DFT results

Ga2Ir2Mg (P4/mbm, No. 127), at 3 GPa | r2SCAN | atomic volume: 15 Å3/atom
SiO2 (P1), -1% uniaxial strain along [100] | r2SCAN | conduction-band effective mass: 0.58 m_0 [experiment: SiO2 (amorphous): electron mass = 0.5 m_e (film, tunnelling effective mass, thermally grown thin oxide, Fowler-Nordheim tunnelling)]
HgZn2S2Te (I-4m2, No. 119), at 6 GPa | optB86b-vdW | calculated smallest direct gap: 0.526 eV
ordered Zn0.75Cd0.25Se (Cm, No. 8) | PBEsol | atomic volume: 24 Å3/atom
GaV2S4 (I41/amd, No. 141), -2% uniaxial strain along [110] | PBEsol | unit cell dimension a: 6.957 Å | c lattice constant: 10.06 Å | ρ_calc: 4.093 g/cm3 | ⟨dNN⟩: 2.311 Å | minimum first-shell distance around V: 2.398 Å | first-shell V bond distance (max.): 2.413 Å
CdZn3O4 (P-4m2), -1.5% biaxial strain in the (001) plane | r2SCAN | 589 nm reflectivity: 13.31 % | real part of the complex refractive index at 589 nm: 2.006 | k (589 nm): 0.468 | real part of the complex refractive index at 193 nm: 1.907 | k (193 nm): 0.493
VSn4S6Se4 (P3m1) | HSE06+D3(BJ) | calculated E_gap: 0.0 eV
NiPt6FeMn (Fmm2, No. 42) | r2SCAN | total magnetic moment per atom: 1.1 μB/atom